DFT results

With r2SCAN+rVV10, we obtain for C3H19NNa2O12P2 in P-1 a bulk modulus B0 of 36 GPa.